According to r2SCAN with HSE06's shift, a-SiO₂–B₂O₃–Al₂O₃ (84.4 mol% SiO₂, 11 mol% B₂O₃, 4.6 mol% Al₂O₃) (remark: a learned potential made the glass) has a calculated Tauc gap of 7.80 eV and an index of refraction (n) for 633 nm light of 1.475.
At the r2SCAN+rVV10 level, amorphous Pb48Te52 oxide (remark: a learned potential made the glass) shows a ρ of 6.675 g cm⁻³, a Young's modulus of 26.6 GPa, an average coordination number of the cations of 4.47, an average distance between bonded atoms of 2.248 Å and an energy of formation ΔEf of -1.20 eV/atom.
According to r2SCAN with HSE06's shift, a-Ge₁₇As₆Te₂₀Se₅₇ (at.%) (remark: a learned potential made the glass; this method failed a lab check: Tauc gap, between like materials) has a calculated Tauc gap of 1.31 eV.
At the r2SCAN with HSE06's shift level, a-SiO₂–Al₂O₃ (77.3 mol% SiO₂, 22.7 mol% Al₂O₃) (remark: a learned potential made the glass) shows a calculated Tauc gap of 6.47 eV and an index of refraction (n) for 633 nm light of 1.513.
At the r2SCAN with HSE06's shift level, amorphous Ge25S67Se8 (remark: a learned potential made the glass) shows an index of refraction (n) for 1550 nm light of 2.067.
At the r2SCAN with HSE06's shift level, a-Ge₅As₆Te₁₀Se₇₉ (at.%) (remark: a learned potential made the glass; this method failed a lab check: Tauc gap, between like materials) shows a calculated Tauc gap of 1.29 eV.
At the r2SCAN+rVV10 level, a-Ge₃₉Te₄₀Se₂₁ (at.%) (remark: a learned potential made the glass) shows a ρ of 5.104 g cm⁻³, a Young's modulus of 25.4 GPa, an average atomic coordination of 2.78, an average distance between bonded atoms of 2.572 Å and an energy of formation ΔEf of -0.0279 eV/atom.
According to r²SCAN, a-Ga₂O₃–HfO₂–SnO₂ (37.9 mol% Ga₂O₃, 40 mol% HfO₂, 22.1 mol% SnO₂) (remark: a learned potential made the glass) has a low-frequency dielectric constant of 14.7.
At the r2SCAN+rVV10 level, amorphous As28Ge5Se67 (remark: a learned potential made the glass) shows a ρ of 4.365 g cm⁻³, a Young's modulus of 14.4 GPa, an average atomic coordination of 2.39, an average distance between bonded atoms of 2.410 Å and an energy of formation ΔEf of -0.0502 eV/atom.
According to r2SCAN+rVV10, amorphous Sb53Se47 (remark: a learned potential made the glass) has a ρ of 5.519 g cm⁻³, a Young's modulus of 22.5 GPa, an average atomic coordination of 2.66, an average distance between bonded atoms of 2.722 Å and an energy of formation ΔEf of -0.109 eV/atom.
At the r2SCAN with HSE06's shift level, a-B₂₉H₂₃N₂₅Si₂₃ (ρ = 1.845 g/cm³) (remark: a learned potential made the glass; this method failed a lab check: refractive index) shows an index of refraction (n) for 633 nm light of 2.542.
According to r2SCAN with HSE06's shift, a-HfO₂–SiO₂–Al₂O₃ (59.7 mol% HfO₂, 35.6 mol% SiO₂, 4.7 mol% Al₂O₃) (remark: a learned potential made the glass) has a calculated Tauc gap of 5.75 eV and an index of refraction (n) for 633 nm light of 1.846.
According to r2SCAN with HSE06's shift, a-TiO₂–Ta₂O₅–Al₂O₃ (69.3 mol% TiO₂, 24.2 mol% Ta₂O₅, 6.5 mol% Al₂O₃) (remark: a learned potential made the glass) has a calculated Tauc gap of 4.20 eV and an index of refraction (n) for 633 nm light of 2.212.
According to r2SCAN with HSE06's shift, a-HfO₂–Ta₂O₅ (88.3 mol% HfO₂, 11.7 mol% Ta₂O₅) (remark: a learned potential made the glass) has a calculated Tauc gap of 5.08 eV and an index of refraction (n) for 633 nm light of 2.088.
According to r2SCAN+rVV10, a-Ga₂O₃–SnO₂ (53.8 mol% Ga₂O₃, 46.2 mol% SnO₂) (remark: a learned potential made the glass) has a ρ of 5.764 g cm⁻³, a Young's modulus of 131 GPa, an average coordination number of the cations of 5.04, an average distance between bonded atoms of 1.958 Å and an energy of formation ΔEf of -1.92 eV/atom.
According to HSE06, a-Ge₂₂Si₁₁Se₆₇ (at.%) (remark: a learned potential made the glass) has a calculated Eg (without band tails) of 2.39 eV.
At the r2SCAN with HSE06's shift level, a-As₂₂Se₅₇S₂₁ (at.%) (remark: a learned potential made the glass; this method failed a lab check: Tauc gap, between like materials) shows a calculated Tauc gap of 1.66 eV.
According to r2SCAN with HSE06's shift, a-Ga₁₃Ge₅As₁₃Te₆₉ (at.%) (remark: a learned potential made the glass; this method failed a lab check: Tauc gap, between like materials) has a calculated Tauc gap of 0.747 eV.
According to HSE06, amorphous Si90Mg10 oxynitride with 27% N (remark: a learned potential made the glass) has a calculated bandgap with tail states of 4.69 eV.
At the r²SCAN level, amorphous La32Nb28Zr28Bi12 oxide (remark: a learned potential made the glass) shows a low-frequency dielectric constant of 24.1.
According to r2SCAN+rVV10, a-SnO₂–In₂O₃–Al₂O₃–Ga₂O₃ (61.1 mol% SnO₂, 14.6 mol% In₂O₃, 13.9 mol% Al₂O₃, 10.4 mol% Ga₂O₃) (remark: a learned potential made the glass) has a ρ of 6.006 g cm⁻³, a Young's modulus of 132 GPa, an average coordination number of the cations of 5.46, an average distance between bonded atoms of 2.026 Å and an energy of formation ΔEf of -2.06 eV/atom.
At the r²SCAN level, a-Hf₀.₇₇Al₀.₁₂La₀.₁₁O₁.₂₈N₀.₄ (remark: a learned potential made the glass) shows a low-frequency dielectric constant of 20.6.
According to r²SCAN, a-HfO₂–TiO₂–Y₂O₃–Al₂O₃ (53.3 mol% HfO₂, 28.4 mol% TiO₂, 13.6 mol% Y₂O₃, 4.7 mol% Al₂O₃) (remark: a learned potential made the glass) has a low-frequency dielectric constant of 19.4.
According to r2SCAN with HSE06's shift, a-Y₀.₅₁Si₀.₄₉O₁.₄₅N₀.₂ (remark: a learned potential made the glass) has a calculated Tauc gap of 5.36 eV and an index of refraction (n) for 633 nm light of 1.832.
At the r2SCAN+rVV10 level, a-Al₂O₃–SiO₂–ZrO₂ (50.4 mol% Al₂O₃, 40.6 mol% SiO₂, 9 mol% ZrO₂) (remark: a learned potential made the glass) shows a ρ of 3.081 g cm⁻³, a Young's modulus of 128 GPa, an average coordination number of the cations of 4.56, an average distance between bonded atoms of 1.794 Å and an energy of formation ΔEf of -3.14 eV/atom.
At the HSE06 level, a-Ge₄₀Te₁₉.₈Se₄₀.₂ (at.%) (remark: a learned potential made the glass) shows a calculated Eg (without band tails) of 1.65 eV.
According to r²SCAN, amorphous As26Ge14S60 (remark: a learned potential made the glass) has a low-frequency dielectric constant of 8.16.
At the r2SCAN+rVV10 level, a-ZnO–HfO₂–In₂O₃ (69.1 mol% ZnO, 26.2 mol% HfO₂, 4.7 mol% In₂O₃) (remark: a learned potential made the glass) shows a ρ of 7.020 g cm⁻³, a Young's modulus of 106 GPa, an average coordination number of the cations of 4.84, an average distance between bonded atoms of 2.042 Å and an energy of formation ΔEf of -2.26 eV/atom.
According to r2SCAN with HSE06's shift, a-Si₀.₈₉Sr₀.₁₁O₁.₀₉N₀.₅₄ (remark: a learned potential made the glass) has a calculated Tauc gap of 5.14 eV and an index of refraction (n) for 633 nm light of 1.650.
At the r²SCAN level, a-Ta₂O₅–La₂O₃–HfO₂ (31 mol% Ta₂O₅, 24 mol% La₂O₃, 45 mol% HfO₂) (remark: a learned potential made the glass) shows a low-frequency dielectric constant of 22.1.
According to a learned potential, a-Si₀.₅₉Ta₀.₃La₀.₁₁O₁.₅₅N₀.₃₆ has a ρ of 4.503 g cm⁻³, a total atomic number density of 68.08 atoms/nm³ and an average coordination number of the cations of 4.686.
At the r2SCAN+rVV10 level, a-Ga₁₅Sb₁₃Te₇₂ (at.%) (remark: a learned potential made the glass) shows a ρ of 5.652 g cm⁻³, a Young's modulus of 21.7 GPa, an average atomic coordination of 2.78 and an energy of formation ΔEf of -0.0808 eV/atom.